First-principles data

compound & symmetry & system & functional & remark & result \\
\hline
Ru (ruthenium) & Fm$\bar{3}$m & In_Ru at the (111) intrinsic stacking fault & r2SCAN (VASP) & not checked against measurements; the reference site may not be converged & segregation energy (on the site nearest the fault plane, negative if bound) 0.768 eV; segregation energy (on the lowest site near the fault, negative if bound) -0.091 eV \\
SiC (silicon carbide) & P6$_3$mc & substitutional P on the C site at the (6,2) double Shockley stacking fault on the (0001) plane, polytype 4H, Zhdanov numbers along the outward normal of the Si face, net charge +1 & r2SCAN (VASP) & not checked against measurements; uncertain by about 0.01 eV from the potential step across the fault & segregation energy (on the site nearest the fault plane, negative if bound, from the bulk's cubic site, from the side of the polar fault on which the guest's energy is lower) 0.171 eV; segregation energy (on the lowest site near the fault, negative if bound, from the bulk's cubic site, from the side of the polar fault on which the guest's energy is lower) 0.011 eV \\
GaN (gallium nitride) & P6$_3$mc & Sn solute atom at an N lattice site near the I1 SF on (0001), net charge -1 e & PBEsol on r2SCAN geometries & not checked against measurements & segregation energy (on the site nearest the fault plane, negative if bound, from the side of the polar fault on which the guest's energy is lower) -0.034 eV \\
AlN (aluminum nitride) & P6$_3$mc & Sb substituting for Al at a prismatic stacking fault (PSF) on (11$\bar{2}$0), shift vector 1/2[1$\bar{1}$01], supercell charge 0 & PBEsol on r2SCAN geometries & not checked against measurements & segregation energy (on the site nearest the fault plane, negative if bound) -1.429 eV \\
Rh (rhodium) & Fm$\bar{3}$m & Sc_Rh at the (111) intrinsic stacking fault & RPBE on r2SCAN geometries & not checked against measurements & segregation energy (on the site nearest the fault plane, negative if bound) -0.186 eV \\
Ge (germanium) & Fd$\bar{3}$m & Ge-site P at the (111) ESF, net charge +1 e & HSE06 on r2SCAN geometries (VASP) & not checked against measurements & segregation energy (on the site nearest the fault plane, negative if bound) -0.017 eV; segregation energy (on the lowest site near the fault, negative if bound) -0.017 eV \\
Au (gold) & Fm$\bar{3}$m & H interstitial at the (111) ISF & r2SCAN (VASP) & not checked against measurements & segregation energy (on the lowest site in the fault, negative if bound) -0.034 eV \\
Ir (iridium) & Fm$\bar{3}$m & Ir vacancy at the unstable stacking fault for 1/6[11$\bar{2}$](111) slip & PBEsol on r2SCAN geometries & not checked against measurements & segregation energy (on the site nearest the fault plane, negative if bound) -0.145 eV \\
Al (aluminum) & Fm$\bar{3}$m & Rh replacing Al at the coherent twin interface with (111) twin plane & PBEsol on rescaled r2SCAN geometries (VASP) & not checked against measurements & segregation energy (on the site nearest the fault plane, negative if bound) 0.024 eV; segregation energy (on the lowest site near the fault, negative if bound) -0.023 eV \\
Si (silicon) & Fd$\bar{3}$m & Fe interstitial at an extrinsic (111) SF, net charge 0 e & HSE06 on r2SCAN geometries (VASP) & not checked against measurements & segregation energy (on the lowest site in or beside the fault, negative if bound) 0.110 eV \\
Cu (copper) & Fm$\bar{3}$m & Zn replacing Cu at the coherent twin interface with (111) twin plane & RPBE on r2SCAN geometries & not checked against measurements & segregation energy (on the site nearest the fault plane, negative if bound) -0.019 eV \\
Ti-substituted IrSi(011) (Si-terminated, one Si → Ti, site depth 1.5 Å) & - & b < a < c setting & BEEF-vdW on rescaled rev-vdW-DF2 geometries & the same calculation in rev-vdW-DF2 missed its lab check on pure metals; a whole plane shifted sideways, so it may depend on the slab's size; reference state: a whole plane shifted sideways, so it may depend on the slab's size & segregation energy (from the like site 4.5 Å deep, negative if this site is favored) 0.03 eV \\